Computed values

Crystal  Symmetry  Case  Functional  Remark  Result
monoclinic hafnium(IV) oxide  -  complex of an O-site vacancy and a W substitutional on Hf  HSE  -  Eb (positive if bound) for (W_{Hf}-V_{O})′′ from W_{Hf}′ + V_{O}′ 1.56 eV
Tm(OH)2Cl (10-1)  P21/m, monoclinic  outermost layer O, subsurface H, from the bulk band edges  HSE  4f levels left out  electron affinity (EA) 1.04 eV
CdZn2Te3  Cc, monoclinic  Al substitutional on Zn, 4a site (0.0, 0.42, 0.0), most favorable growth conditions for the defect  r²SCAN+rVV10 with HSE06 band edges  -  defect formation energy ΔHD,q (q = +1, EF = EV) -0.90 eV; defect formation energy ΔHD,q (q = 0, EF = EV) 1.10 eV; defect formation energy ΔHD,q (q = -1, EF = EV) 3.37 eV
Fe5Co (130)  Cmmm, orthorhombic  outermost layer half a plane of Fe, subsurface Fe2Co  r²SCAN  -  work function 3.88 eV
Bi2OS2  P4/nmm, tetragonal  antisite S on the O sublattice  r²SCAN+rVV10 with HSE06 band edges  further charges may be stable  trap level Et − Ev (+4/0) 0.61 eV; trap depth Ec − Et (+4/0) 0.67 eV
CuAu-ordered InGaP2  -  P-site vacancy, at the defect's most favorable μ limit  r²SCAN with HSE06 band edges  -  defect formation energy ΔHD,q (q = +3, EF = EV) 1.42 eV; defect formation energy ΔHD,q (q = +2, EF = EV) 1.44 eV; defect formation energy ΔHD,q (q = +1, EF = EV) 1.09 eV; defect formation energy ΔHD,q (q = 0, EF = EV) 2.22 eV; defect formation energy ΔHD,q (q = -2, EF = EV) 4.91 eV; defect formation energy ΔHD,q (q = -3, EF = EV) 6.71 eV
AlZrSbO6  P42nm  (100) surface, ending in 3 O over AlZrSb, from the bulk band edges  HSE  -  electron affinity (EA) 4.57 eV
MoxNb1−xSe2 (x = 0.25)  R3m, rhombohedral  random alloy  r²SCAN+rVV10  -  V/N 21.9 Å³ per atom